Relaxed structures from a DFT study of these cases:
- an O vacancy with added Cl near the interface of amorphous HfO2 on amorphous InGaZnO4
- an O vacancy near the interface of amorphous HfO2 on amorphous InGaZnO4

They can include metastable forms and reference structures, such as a clean host or a free molecule. Learned potentials proposed many of the starting structures, and made any amorphous part.

A periodic cell (Ga20Hf40In20O160Zn20), relaxed in r2SCAN:
260
Lattice="11 0 0 0 11 0 0 0 26.3517" pbc="T T T"
O 7.884 1.013 0.021
O 6.104 8.37 0.058
In 1.753 9.296 0.248
O 5.202 0.051 0.442
O 4.417 5.686 0.47
Ga 0.874 4.341 0.727
O 3.478 8.26 0.689
In 9.496 2.182 0.906
O 10.378 5.584 0.912
Zn 5.287 1.987 1.008
O 0.257 7.955 1.111
O 7.622 9.769 1.522
Zn 7.041 7.524 1.582
O 7.212 5.434 1.711
In 4.865 9.576 1.837
O 0.772 10.293 1.834
In 1.894 1.05 1.935
O 1.881 5.397 1.939
In 9.715 9.595 1.86
O 0.802 2.87 2.005
Zn 7.317 0.584 2.096
O 3.7 2.138 2.17
O 6.702 2.413 2.329
Ga 9.009 5.514 2.293
In 3.672 6.612 2.252
O 8.853 7.478 2.263
Ga 0.681 6.765 2.468
O 9.317 0.791 2.583
O 9.245 3.648 2.671
O 5.423 7.761 2.741
Zn 2.961 3.771 2.815
O 3.219 10.455 2.817
Zn 6.235 4.184 2.9
O 2 7.832 3.133
O 4.539 4.863 3.405
O 5.857 10.866 3.383
O 10.494 5.933 3.642
Ga 1.623 9.622 3.562
Zn 4.245 0.945 3.722
In 0.135 3.849 3.832
Zn 8.185 2.475 3.93
O 10.402 9.294 3.91
O 1.246 0.658 4.067
O 7.738 5.991 4.446
O 2.05 4.029 4.509
In 9.207 7.611 4.535
In 10.222 0.382 4.583
In 5.884 7.226 4.703
O 3.767 6.877 4.843
Ga 6.863 10.395 4.82
O 7.373 8.682 4.935
O 6.746 3.302 5.036
O 8.186 0.707 5.158
O 10.17 2.606 5.16
O 3.773 1.751 5.387
In 3.718 4.849 5.439
O 2.156 9.495 5.386
Ga 7.311 4.854 5.845
Ga 3.087 8.062 6.037
In 2.059 0.631 6.066
Zn 5.438 2.184 6.13
O 6.017 0.125 6.296
O 5.708 5.699 6.259
O 0.023 10.707 6.443
O 9.956 7.503 6.483
O 4.814 8.566 6.648
Zn 0.448 8.772 6.733
Ga 10.596 3.046 6.93
Ga 7.753 0.937 7.059
O 0.16 4.771 7.083
O 8.396 4.872 7.297
O 1.898 7.437 7.265
O 3.326 4.474 7.411
Ga 4.948 10.206 7.502
O 0.98 1.907 7.559
Ga 9.846 6.024 7.578
Zn 5.635 7.084 7.646
O 9.201 2.072 7.704
O 3.214 10.809 7.701
O 6.498 2.194 7.772
Zn 1.742 5.606 7.902
O 8.534 10.493 7.883
In 10.422 0.317 8.386
O 7.151 7.391 8.739
O 0.724 9.525 8.78
In 7.848 3.447 8.908
Zn 2.108 2.298 9.012
Ga 4.257 4.575 9.039
O 5.861 10.501 9.033
O 4.565 6.502 9.125
Ga 2.463 10.073 9.244
O 10.445 6.514 9.254
In 7.705 9.254 9.269
O 3.905 2.785 9.53
Zn 5.634 1.571 9.566
O 6.108 4.457 9.624
O 9.678 4.008 9.681
O 2.457 5.502 9.817
Ga 0.033 8.128 9.862
O 3.783 9.006 9.971
O 2.099 0.571 10.224
O 9.996 0.749 10.407
In 6.354 6.368 10.437
Ga 3.302 7.192 10.397
O 9.509 8.957 10.445
O 7.395 2.069 10.54
O 1.252 2.965 10.732
Ga 9.582 5.372 10.933
O 1.558 7.897 10.935
Ga 5.009 10.011 11.066
O 4.878 0.822 11.203
O 6.856 9.538 11.235
In 10.215 2.673 11.306
Ga 1.703 4.666 11.281
O 8.208 6.498 11.277
Zn 0.606 0.208 11.4
In 3.284 2.057 11.567
In 7.977 0.373 11.65
O 4.658 6.696 11.767
O 0.194 5.488 11.875
O 3.278 4.129 12.093
Zn 7.181 3.242 12.325
O 8.956 3.988 12.264
In 8.698 8.26 12.331
Ga 1.272 8.21 12.809
O 4.318 9.52 12.752
O 1.209 10.028 12.763
O 10.828 1.412 12.924
Ga 4.402 5.259 12.949
O 8.889 10.185 13.04
O 6.98 1.412 13.171
O 10.543 7.619 13.264
O 2.608 1.429 13.402
O 5.925 4.273 13.359
O 2.219 6.679 13.41
O 7.205 7.691 13.64
Zn 5.537 8.456 13.667
Zn 3.016 10.532 13.727
Zn 10.537 10.546 13.75
O 0.974 3.951 13.825
Hf 0.328 5.796 14.018
Hf 1.029 2.144 14.423
O 4.158 5.475 14.814
O 1.703 8.616 14.884
Hf 6.649 1.193 15.054
O 9.605 5.697 15.112
Zn 8.018 6.937 15.124
Hf 3.044 7.163 15.332
O 0.214 0.097 15.494
O 4.884 2.276 15.489
Hf 5.644 4.199 15.485
O 4.804 8.164 15.477
O 10.204 2.599 15.599
O 7.434 2.984 15.589
O 8.171 0.143 15.746
O 2.907 10.686 15.665
O 1.397 5.945 15.871
O 5.482 10.771 15.932
O 7.086 5.504 16.098
O 2.168 2.325 16.172
Hf 8.976 4.168 16.218
Hf 9.665 0.931 16.578
Hf 1.35 9.728 16.561
O 7.73 8.112 16.661
Hf 3.927 1.014 16.784
Hf 5.967 9.098 16.989
O 10.733 8.137 17.157
O 2.507 7.908 17.279
O 10.875 4.37 17.447
O 5.269 4.299 17.499
Hf 0.808 6.555 17.713
Hf 1.661 3.342 17.784
O 10.179 10.517 17.981
O 5.627 1.401 18.081
O 8.334 4.528 18.064
O 5.258 7.433 18.065
O 2.222 10.792 18.067
Hf 6.668 5.91 18.21
Hf 8.976 8.678 18.206
O 9.183 1.992 18.254
O 7.381 9.979 18.408
O 3.288 2.299 18.497
O 4.793 9.945 18.546
O 2.17 5.154 18.689
O 0.678 2.141 18.984
O 8.095 7.074 19.139
Hf 3.604 8.37 19.093
Hf 5.134 3.141 19.205
Hf 9.876 3.825 19.286
O 10.61 5.968 19.36
O 1.6 7.675 19.63
Hf 6.218 0.208 19.715
Hf 9.781 0.609 19.684
O 5.866 5.121 19.85
Hf 2.49 0.766 19.854
O 9.974 8.64 20.035
O 6.779 2.357 20.177
O 4.464 1.183 20.47
O 2.886 9.819 20.529
O 0.505 0.088 20.644
O 8.655 4.745 20.582
Hf 1.42 5.725 20.552
O 4.253 7.479 20.726
O 8.174 10.997 20.683
O 9.6 2.292 20.84
O 4.085 3.773 20.866
O 0.418 4.066 20.858
Hf 9.258 6.676 20.918
Hf 0.717 9.032 21.106
O 2.202 1.988 21.503
O 5.966 9.91 21.46
Hf 7.54 3.458 21.691
Hf 4.709 5.604 21.688
O 0.197 6.968 21.808
O 7.852 7.794 21.817
Hf 0.329 2.315 21.976
O 2.583 5.902 22.126
Hf 4.165 9.153 22.315
Hf 7.89 9.739 22.337
Hf 4.106 2.278 22.376
O 6.565 5.132 22.358
O 10.102 9.507 22.55
O 2.092 8.647 22.605
O 3.967 0.139 22.854
O 6.156 2.36 22.858
O 9.015 5.718 22.903
O 5.115 7.37 23.135
O 8.692 2.937 23.285
O 4.187 4.239 23.28
O 0.568 0.829 23.473
O 0.415 3.434 23.593
Hf 7.276 6.705 23.581
Hf 1.535 6.957 23.567
O 8.521 0.121 23.922
O 7.333 8.753 24.083
O 3.26 2.059 24.321
Hf 9.668 4.439 24.403
Hf 10.369 10.414 24.381
O 6.114 0.275 24.54
O 3.949 9.211 24.523
Hf 7.283 1.989 24.588
O 0.099 6.008 24.678
O 2.957 6.306 24.773
Hf 4.117 0.196 24.889
O 5.911 5.808 24.903
O 0.617 8.61 24.889
Hf 1.199 2.024 25.054
Hf 4.024 4.321 25.247
O 8.483 6.293 25.306
Hf 4.605 7.377 25.364
O 5.584 3.012 25.721
O 8.243 3.569 25.667
Hf 7.264 10.011 25.778
O 10.779 0.774 25.926
Hf 10.139 7.269 25.922
O 9.302 9.251 25.903
O 10.741 3.319 25.954
O 2.269 3.653 26.031
O 2.377 0.362 26.116
Zn 6.901 4.854 26.268
